First-principles data

one-shot HSE06 on r2SCAN+rVV10 orbitals and geometries run on a free-standing (100) film of 6 cation layers cut from polar orthorhombic (Pca21) Hf0.5Zr0.5O2, polar axis c, Hf and Zr in alternate planes, with 2 × (O added as a peroxide) on each face per 26 Å² cell (remark: not checked against measurements; the k-mesh can miss a band edge) finished: depth of the bulk conduction band minimum below the vacuum level of the positive polar face = 4.02 eV, bulk-referenced electron affinity (negative polarization face) = 4.17 eV
r2SCAN+rVV10 run on substrate-free ZrO₂ film with a thickness of 2 cation layers, cut parallel to the (111) plane of the polar Pca21 crystal, Ps along c, 1 × (F⁻ adsorbed on the + face, F replacing O on the − face) per cell of area 46 Å² (remark: not checked against measurements; the k-mesh can miss a band edge) finished: depth of the bulk conduction band minimum below the vacuum level of the positive polar face = 3.38 eV, bulk-referenced electron affinity (negative polarization face) = 2.82 eV
r2SCAN+rVV10 run on substrate-free HfO₂ film with a thickness of 5 cation layers, cut parallel to the (111) plane of the polar Pca21 crystal, polar axis [001], adsorbates: Cl⁻ (positive face) and H⁺ (negative face), 1 each per 45 Å² (remark: not checked against measurements; sensitive to the arrangement of H; the k-mesh can miss a band edge) finished: depth of the bulk conduction band minimum below the vacuum level of the positive polar face = 2.96 eV, bulk-referenced electron affinity (negative polarization face) = 1.55 eV